DFT results

With rev-vdW-DF2, we obtain for Pb3AuSbS5 (space group Cm) a density ρ of 7.11 g/cm3 and a ΔE vs. competing phases of 55 meV/atom. With r²SCAN, we obtain for LiErHg₂ (space group Fm3̄m, cubic) a minimum over directions of the r2SCAN phonon-limited resistivity ρ at room temperature of 22.51 μΩ cm, a r2SCAN electrical resistivity anisotropy ratio (max/min) of 1.00, a ρph(77 K) from Ziman's formula with r2SCAN of 5.07 μΩ cm, a temperature coefficient of resistivity (TCR) due to electron-phonon scattering at room temperature, calculated with r2SCAN of 0.343 % per K, an electron momentum relaxation time at room temperature (Drude model) of 5.6 fs and a Drude plasma frequency calculated with r2SCAN of 6.21 eV. With linear response in r2SCAN, we obtain for CsSi₂ (space group P3̄m1, trigonal) (spin-orbit: if heavy) an electron-phonon coupling constant λ of 0.51. Calculations on a (013)-oriented Al₃Si₂ surface (space group Pmma, orthorhombic) with PBEsol yield a workfunction of 4.44 eV. With r2SCAN, with independent particles, we obtain for TaGeAs (space group Pnma, orthorhombic) a k (film, λ = 365 nm) of 2.70 and a film RI at 365 nm of 4.11. With r2SCAN, at 300 K with vibrations, we obtain for CaPd₂As₂ (space group I4/mmm, tetragonal) a vibrationally corrected r²SCAN volume at room temperature of 19.23 Å^3/atom. With HSE06+D3, we obtain for Ge₂TeI₂ (space group R3̄m, rhombohedral) a volume per atom of 30.4 Å^3/atom. With r²SCAN, we obtain for Ti₅B₆ (space group Cmmm, orthorhombic) a volume per atom of 10.0 Å^3/atom. Calculations on palladium dioxide (PdO₂) (space group Pnnm, orthorhombic) with HSE06 yield a theoretical direct band gap of 1.87 eV. Calculations on nitrogen trifluoride (NF₃) (space group Pa3̄, cubic) with r2SCAN+rVV10 yield an E_form of -0.56 eV atom⁻¹. Calculations on NpWO₆ (space group I4/m, tetragonal) with r2SCAN+U yield a maximum atomic magnetic moment μ_max of 1.00 μB, a magnetic polarization J of 0.00 T and a lowest energy among non-FM spin configurations, referenced to FM of -4 meV per magnetic atom. Calculations on Li2GeSe3 (space group Cmc21) with r2SCAN+rVV10 yield a magnetic moment of 0.00 Bohr magnetons per atom. Calculations on the (001) facet of titanium dioxide(B) (space group C2/m, monoclinic) with r²SCAN yield a surface energy γ of 0.62 J/m^2. When TiO2 (rutile, P42/mnm) is measured, the mean surface energy is 2.2 J/m² (surface enthalpy). With r2SCAN+U, we obtain for K₃Ni₂O₄ (space group Cmcm, orthorhombic) a theoretical direct band gap of 0.99 eV. Calculations on Sc₄GaGe₃O₄ (space group P3m1, trigonal) with r²SCAN yield a magnetic moment of 0.00 Bohr magnetons per atom. With Boltzmann transport at a constant relaxation time (r2SCAN's bands fitted to HSE06's, with spin-orbit coupling), we obtain for LiCuO₂ (space group C2/m, monoclinic) (temperature: 600, bands: hse06, doping: 21) a Seebeck coefficient at 600 K and a hole concentration of 10²¹ cm⁻³ in the constant relaxation time approximation of 212 uV/K, a conductivity effective mass m*c at 600 K for a hole concentration of 10²¹ cm⁻³ of 2.60 m_e, a hole complexity factor at 600 K and p = 10²¹ cm⁻³ of 2.9, a (S²σ)_max for hole doping (CRTA, τ = 10 fs, T = 600 K) of 48.9 μW/(cm K²), a maximum p-type power factor along the best axis at 600 K (τ = 10 fs) of 68.5 μW/(cm K²) and a best-to-worst-axis S²σ ratio at 600 K, at the hole concentration that maximizes the best-axis S²σ of 2.4. Calculations on a (001)-oriented ordered Sn₀.₇₅Ge₀.₂₅O₂ surface (space group Immm, orthorhombic) with r²SCAN yield a VBM depth below vacuum of 7.75 eV. Calculations on Li₁₁Pt₂Au₂ (space group P4/mmm, tetragonal) with r²SCAN yield a volume per atom of 15.2 Å^3/atom. With r2SCAN with the gap of HSE06, with independent particles, we obtain for MgAs₂Br₂ (space group R3̄m, rhombohedral) a k (film, λ = 193 nm) of 1.16 and a film RI at 193 nm of 1.87. Calculations on Co2BeSi (space group Fm-3m) with r2SCAN, with independent particles yield a k (film, λ = 193 nm) of 2.00, a film RI at 193 nm of 2.37 and a film thickness required to reach an optical density of 3 at 193 nm of 52 nm. With Meep, on r2SCAN, we obtain for BaOs₄B₄ (space group P4₂/n, tetragonal) (gap: HSE06) a mask ΔBF between two pitches of 6.7 nm and a photomask dense-line image contrast of 96.0 %. Calculations on the (11-20) surface of InGa2AlBi2Sb2 (space group R3m) with r²SCAN yield a VBM depth below vacuum of 4.55 eV. Calculations on tantalum trichloride (TaCl₃) (space group P6̄2m, hexagonal) with r2SCAN+rVV10 yield a maximum atomic magnetic moment μ_max of 0.49 μB, a magnetic polarization J of 0.00 T and a lowest energy among non-FM spin configurations, referenced to FM of -9 meV per magnetic atom. Calculations on ZnPtO₂ (space group P4₂/mmc, tetragonal) with r2SCAN, at 300 K with vibrations yield a vibrationally corrected r²SCAN volume at room temperature of 12.48 Å^3/atom. With r²SCAN, we obtain for Ge₄O₇F (space group Imm2, orthorhombic) a plasma energy (minimum over polarisation directions) of 2.98 eV, an ωp,mid/ωp,max (principal values) of 0.95, a solar absorptance of a flat surface of 64 %, a T_vis (daylight, 200 nm thick film) of 44 %, a localised surface plasmon Q factor (−ε1/ε2) for 555 nm light of 0.00 and an optical reflectance for 555 nm light of 2 %. Calculations on Si₈BC₈P (space group P3m1, trigonal) with r2SCAN+rVV10 yield an energy separation between the highest and second-highest valence bands at the VBM k-point of 0.00 eV, a closest approach in energy of the top valence band to the next lower band around the VBM of 0.00 eV and an abs(Ev↑ − Ev↓) of 0.00 eV. With r2SCAN+rVV10, we obtain for CaFe2O4-type strontium yttrium oxide an E_form of -3.69 eV atom⁻¹. Calculations on Tb4Ga2O9 (space group P21/c) (temperature: 300) with Boltzmann equation in r2SCAN yield a mean phonon Γ/ω (r2SCAN, 300 K) of 4.3 % and a wave-like tunneling fraction of the lattice thermal conductivity at room temperature calculated with r2SCAN of 38 %. Calculations on a (110)-oriented MgBeSi surface (space group F4̄3m, cubic) with r²SCAN yield a workfunction of 3.97 eV. Calculations on CaYAlGe₂ (space group Pnma, orthorhombic) with phonons alone in r2SCAN, at 300 K yield an electron MFP at room temperature from r²SCAN of 13.3 nm. With r2SCAN+U, we obtain for beryllium molybdate (BeMoO₄) (space group I4̄, tetragonal) a compression modulus of 7 GPa. With r2SCAN+rVV10, we obtain for ordered WBSe₂.₇₅S₀.₂₅ (space group P3̄m1, trigonal) a volume per atom of 18.7 Å^3/atom.